Ni$_6$InAs (P4/mmm) (+2.4% biaxial strain in the (100) plane, other dimensions held) was studied in MACE-MPA-0 (machine-learned potential), where its energy difference ΔE with respect to the unstrained lattice equals 15.39 meV per atom and its average in-plane stress (tensile positive) equals 7.732 GPa.
Within GGA-PBE, AlTaO4 (Cmmm) (remark: doubtful) is found to have a low-frequency dielectric constant of 50.6.
Si$_2$CGe (R3m) was studied in GGA-PBE, where its E$_{form}$ equals 0.38 eV atom⁻¹.
Hf$_2$CoNi$_3$Si$_4$ (C222) was studied in SevenNet-0 (machine-learned potential) (remark: without LO-TO splitting), where its highest-frequency Γ mode without LO–TO splitting equals 504 cm-1.
Within r2SCAN meta-GGA, Sr$_2$NiTeO$_6$ (I4/m) (+1% uniaxial strain along [001]) (remark: not the ground state) is found to have a magnetic moment of 0.20 Bohr magnetons per atom.
Within GGA-PBEsol, WTiO$_4$ (Cmmm) (-2% biaxial strain in the (010) plane) is found to have a calculated E$_g$ of 0.00 eV.
PbSi$_3$CGe$_3$ (Pmm2) (-1% biaxial strain in the (100) plane) was studied in GGA-PBE, where its near-Fermi-level density of states (DOS, window half-width ≈ 0.2 eV) equals 0.217 states/eV per atom.
Sn4C3Ge (P-4m2) was studied in r2SCAN meta-GGA (remark: doubtful: it includes the strain energy of another functional's geometry), where its E$_{form}$ equals 0.70 eV atom⁻¹.
ZrCl4 (P2/c) (-4.5% uniaxial strain along [010]) was studied in r2SCAN meta-GGA, where its electron effective mass m* equals 3.06 m_0.
Within GGA-PBE, InGaAlN$_3$ (P3m1) (+1.5% biaxial strain in the (11-20) plane, other dimensions held) is found to have a low-frequency dielectric constant of 71.9.
Within rigid-ion Morse (force field), MgZnAl4O8 (F-43m) is found to have an average volume per atom of 9.4 Å³/atom.
Ba$_2$ZrTiO$_6$ (Amm2) (-1.5% biaxial strain in the (001) plane) was studied in GGA-PBE, where its electron effective mass m* equals 0.66 m_0.
When FeTe (P4/nmm) is measured, the ordered moment is 2.3 μB (for Fe, approximate). hexagonal FeTe (P63/mmc) was studied in PBE+D2, where its near-Fermi-level density of states (DOS, window half-width ≈ 0.2 eV) equals 0.983 states/eV per atom, its electron spin polarization in an energy window around E$_F$ equals -35.76 % and its largest on-site spin moment equals 1.987 Bohr magnetons.
Within r2SCAN meta-GGA, Sc$_2$GaN$_3$ (P-3m1) (+2.4% biaxial strain in the (0001) plane) is found to have a lattice strain perpendicular to the (0001) planes of -1.033 %.
ZrTiPdSi3 (Amm2) (on the lattice of ZrTiNiSi3) was studied in GGA-PBEsol, where its mean NN distance equals 2.554 Å and its mean bond length between the Pd site and its 12 nearest neighbours equals 2.715 Å.
Within GGA-PBE, a 2D form of MoReS$_4$ is found to have a mean NN distance of 2.397 Å, a height difference Δz between the highest and lowest atoms of 3.267 Å, a unit-cell parameter a of 3.143 Å, a b-axis length of 5.563 Å and a mean bond length between the S site and its 3 nearest neighbours of 2.415 Å.
Measurements on unstrained CsI (B2 (CsCl-type), Pm-3m) find a band gap of 6.3 eV. Within GW (G0W0 from PBE), CsI (Fm-3m) (-3% biaxial strain in the (001) plane) is found to have a calculated lowest direct band-gap energy E$_{dir}$ of 6.014 eV.
ferberite (FeWO4) (P2/c) (spins alternating (001) planes) was studied in GGA-PBE (remark: doubtful), where its near-Fermi-level density of states (DOS, window half-width ≈ 0.4 eV) equals 0.543 states/eV per atom and its total energy with respect to the ferromagnetically initialised solution equals 72.31 meV per Fe atom.
Ga$_3$P$_2$As (P3m1) was studied in GGA-PBEsol, where its E$_{form}$ equals -0.37 eV atom⁻¹.
SnSi$_4$C$_5$ (P3m1) (-3% uniaxial strain along [1-100]) was studied in GFN1-xTB (tight binding), where its calculated lowest direct band-gap energy E$_{dir}$ equals 2.326 eV.
Within DFT-LDA, Sr2HfNbO6 (P4/mmm) (+1.5% uniaxial strain along [110]) is found to have a near-Fermi-level density of states (DOS, window half-width ≈ 0.2 eV) of 0.244 states/eV per atom, an energy difference ΔE with respect to the unstrained lattice of 2.986 meV per atom and a uniaxial normal stress (compression negative) of 4.985 GPa.
Within SevenNet-0 (machine-learned potential), Cs$_4$AsF (R-3m) (remark: doubtful: it relaxed to a cell whose proportions differ from the given one's by over 8%; without LO-TO splitting) is found to have a highest-frequency Γ mode without LO–TO splitting of 236 cm-1.
Within GGA-PBE, L10 NiCu (remark: doubtful) is found to have a near-Fermi-level density of states (DOS, window half-width ≈ 0.2 eV) of 1.202 states/eV per atom.
Within r2SCAN meta-GGA, a sheet of TiSSe (on the lattice of ZrSSe) is found to have an electron affinity χ of 5.58 eV.